First-principles data

Formula	Case	Theory	Remark	Isotropic hyperfine constant A_iso of ¹¹⁵In [MHz]	Smallest-magnitude principal value of the ¹¹⁵In hyperfine tensor [MHz]	Middle eigenvalue of the In-115 hyperfine matrix (ordered by magnitude) [MHz]	A_max(¹¹⁵In) (hyperfine principal value of largest magnitude) [MHz]
amorphous InGaZnO4 (cooled at 270 K/ps)	In atom (neighbours O at 2.12, 2.14, 2.16, 2.19, 2.27 and 2.34 Å; nearest metal Zn at 2.89 Å; 4.63 Å from the defect) at an O vacancy with one H 3.0 Å away (charge 0; as H on metal; the missing O was bonded to 1 In, 1 Ga and 1 Zn; the metals nearest to the vacant site are Zn at 1.7 Å, In at 2.1 Å, Ga at 2.5 Å, Zn at 3.2 Å and Zn at 3.5 Å)	HSE06 on r²SCAN geometries	not checked against measurements; a learned potential made the glass; this method's Ga and In couplings were 30 to 70% too small in two measured radicals; the isotropic part lacks core polarization; this form is never the stable one in HSE06	51.2	50.5	50.9	52.1